Calculations on a Si DB with three O nearest neighbours near the Si(001)/SiO$_2$ interface (model #3) (3.6 Å into the amorphous SiO2 from interface 2, total charge 0, reaction: Si-H + H2O → Si-OH + H2) with DFT-HSE06 (remark: one path at one site in one model; an end point may not be fully relaxed; not checked against measurements) yield an E$_{IS}$ − [E(neutral passivated site) + E(H$_2$O, gas)] of -0.12 eV, a ΔE$_{TS}$ relative to a lone neutral passivated DB and H$_2$O gas of 1.44 eV and a product-state energy referenced to the isolated neutral passivated defect and gaseous H$_2$O of -0.73 eV.